DFT results

(001) Pd6AuIn5 surface [Immm], 6.8 Å film by r²SCAN => average nearest-neighbor distance ⟨dNN⟩ 2.754 Å, vertical distance between the film's topmost and bottommost nuclei 5.053 Å, shortest interatomic distance 2.694 Å
CuCd2InS4 [I-42m], (100) surface, 11.3 Å film by r²SCAN => average nearest-neighbor distance ⟨dNN⟩ 2.389 Å, vertical distance between the film's topmost and bottommost nuclei 11.37 Å, shortest interatomic distance 2.136 Å
(010) Ga2Ti2O7 surface [P21/c], 14.7 Å film by HSE06 => average nearest-neighbor distance ⟨dNN⟩ 1.809 Å, vertical distance between the film's topmost and bottommost nuclei 13.85 Å, shortest interatomic distance 1.712 Å
(010) MgCu2SiSe3Te surface [Cm], 8.2 Å film by HSE06 => average nearest-neighbor distance ⟨dNN⟩ 2.357 Å, vertical distance between the film's topmost and bottommost nuclei 8.244 Å, shortest interatomic distance 2.210 Å
CoGa2 [Cmcm], (001) surface, 17.2 Å film by r²SCAN => average nearest-neighbor distance ⟨dNN⟩ 2.403 Å, vertical distance between the film's topmost and bottommost nuclei 15.39 Å, shortest interatomic distance 2.302 Å
(010) TaNb2Mo3 surface [Cmmm], 9.2 Å film by r²SCAN => average nearest-neighbor distance ⟨dNN⟩ 2.720 Å, vertical distance between the film's topmost and bottommost nuclei 6.980 Å, shortest interatomic distance 2.669 Å
Rb2SbF5 [Cmcm], (001) surface, 16.9 Å film by r²SCAN => average nearest-neighbor distance ⟨dNN⟩ 2.241 Å, vertical distance between the film's topmost and bottommost nuclei 15.97 Å, shortest interatomic distance 1.963 Å
(110) Co2ZnSi surface [P4/mmm], 3.8 Å film by r²SCAN => average nearest-neighbor distance ⟨dNN⟩ 2.369 Å, vertical distance between the film's topmost and bottommost nuclei 2.019 Å, shortest interatomic distance 2.316 Å
HfNi2Cu [I4/mmm], (100) surface, 7.5 Å film by r²SCAN => average nearest-neighbor distance ⟨dNN⟩ 2.539 Å, vertical distance between the film's topmost and bottommost nuclei 5.796 Å, shortest interatomic distance 2.471 Å
(110) Ti2Ni3Si4 surface [Cmce], 4.7 Å film by r²SCAN => average nearest-neighbor distance ⟨dNN⟩ 2.316 Å, vertical distance between the film's topmost and bottommost nuclei 3.716 Å, shortest interatomic distance 2.197 Å
(001) Sc3Te2Se2 surface [C2/m], 13.6 Å film by r²SCAN => average nearest-neighbor distance ⟨dNN⟩ 2.748 Å, vertical distance between the film's topmost and bottommost nuclei 12.25 Å, shortest interatomic distance 2.617 Å
(110) CaNbO4 surface [P-1], 3.7 Å film by r²SCAN => average nearest-neighbor distance ⟨dNN⟩ 1.865 Å, vertical distance between the film's topmost and bottommost nuclei 2.200 Å, shortest interatomic distance 1.466 Å
(100) MgCd2Hg2Se5 surface [I-4m2], 8.6 Å film by r²SCAN => average nearest-neighbor distance ⟨dNN⟩ 2.583 Å, vertical distance between the film's topmost and bottommost nuclei 7.079 Å, shortest interatomic distance 2.512 Å
(110) BiO2 surface [C2/c], 15.4 Å film by r²SCAN => average nearest-neighbor distance ⟨dNN⟩ 2.104 Å, vertical distance between the film's topmost and bottommost nuclei 14.65 Å, shortest interatomic distance 2.041 Å
(10-11) TiAg2 surface [P6/mmm], 11.1 Å film by r²SCAN => average nearest-neighbor distance ⟨dNN⟩ 2.642 Å, vertical distance between the film's topmost and bottommost nuclei 9.615 Å, shortest interatomic distance 2.472 Å
(010) IrGaAl4 surface [I41/amd], 4.2 Å film by r²SCAN => average nearest-neighbor distance ⟨dNN⟩ 2.461 Å, vertical distance between the film's topmost and bottommost nuclei 2.596 Å, shortest interatomic distance 2.388 Å
InBi [P-6m2], (11-20) surface, 12.0 Å film by r²SCAN => average nearest-neighbor distance ⟨dNN⟩ 3.192 Å, vertical distance between the film's topmost and bottommost nuclei 10.06 Å, shortest interatomic distance 3.081 Å
NbIr [P21/m], (001) surface, 14.6 Å film by PBEsol => average nearest-neighbor distance ⟨dNN⟩ 2.668 Å, vertical distance between the film's topmost and bottommost nuclei 12.52 Å, shortest interatomic distance 2.650 Å
(110) Ta2AuAl surface [P4mm], 8.0 Å film by r²SCAN => average nearest-neighbor distance ⟨dNN⟩ 2.731 Å, vertical distance between the film's topmost and bottommost nuclei 6.281 Å, shortest interatomic distance 2.676 Å
(100) Zr2AuAg surface [I4/mmm], 6.3 Å film by r²SCAN => average nearest-neighbor distance ⟨dNN⟩ 2.931 Å, vertical distance between the film's topmost and bottommost nuclei 4.254 Å, shortest interatomic distance 2.907 Å
(100) Sr3Al2Sn2 surface [Immm], 6.7 Å film by r²SCAN => average nearest-neighbor distance ⟨dNN⟩ 2.970 Å, vertical distance between the film's topmost and bottommost nuclei 4.480 Å, shortest interatomic distance 2.484 Å
(001) Ag4Cu surface [C2/c], 4.6 Å film by r²SCAN => average nearest-neighbor distance ⟨dNN⟩ 2.689 Å, vertical distance between the film's topmost and bottommost nuclei 2.421 Å, shortest interatomic distance 2.488 Å
(10-10) Au3Cu surface [R-3m], 8.2 Å film by r²SCAN => average nearest-neighbor distance ⟨dNN⟩ 2.650 Å, vertical distance between the film's topmost and bottommost nuclei 7.809 Å, shortest interatomic distance 2.464 Å
(100) Pb4CdS5 surface [Immm], 4.1 Å film by r²SCAN (remark: doubtful: the cells may differ in a second way, such as a distortion that only some of them made, so their differences needn't come from the stated change) => average nearest-neighbor distance ⟨dNN⟩ 2.627 Å
(10-11) La4Zn2In surface [R-3m], 8.9 Å film by r²SCAN => average nearest-neighbor distance ⟨dNN⟩ 3.050 Å, vertical distance between the film's topmost and bottommost nuclei 7.564 Å, shortest interatomic distance 2.957 Å
(101) Ga6Sn surface [P4/nbm], 4.7 Å film by PBEsol => average nearest-neighbor distance ⟨dNN⟩ 2.655 Å, vertical distance between the film's topmost and bottommost nuclei 3.118 Å, shortest interatomic distance 2.560 Å
BaMgAsF, (100) film, about 11 Å thick (on the ordered crystal's own axes), with Sb for the outermost As by PBEsol => average nearest-neighbor distance ⟨dNN⟩ 2.607 Å, thickness between the outermost atoms 9.287 Å, distance from a substituent to the closest unsubstituted atom of the slab 2.670 Å
HfZr2Ag [P4/mmm], (110) surface, 4.4 Å film by r²SCAN => average nearest-neighbor distance ⟨dNN⟩ 2.874 Å, vertical distance between the film's topmost and bottommost nuclei 2.137 Å, shortest interatomic distance 2.853 Å
(010) SrCaAuAl surface [Amm2], 4.4 Å film by r²SCAN => average nearest-neighbor distance ⟨dNN⟩ 2.815 Å, vertical distance between the film's topmost and bottommost nuclei 3.762 Å, shortest interatomic distance 2.524 Å
Co8Si [I4/mmm], (110) surface, 20.8 Å film by r²SCAN => average nearest-neighbor distance ⟨dNN⟩ 2.452 Å, vertical distance between the film's topmost and bottommost nuclei 19.21 Å, shortest interatomic distance 2.440 Å
(100) CaAg2Zn2 surface [I4/mmm], 6.2 Å film by r²SCAN => average nearest-neighbor distance ⟨dNN⟩ 2.703 Å, vertical distance between the film's topmost and bottommost nuclei 4.417 Å, shortest interatomic distance 2.507 Å
MoSSe [R3m], two-dimensional crystal, 2 layers by HSE06+D3 => average nearest-neighbor distance ⟨dNN⟩ 2.427 Å, thickness between the outermost atoms 9.533 Å, average interlayer spacing 6.274 Å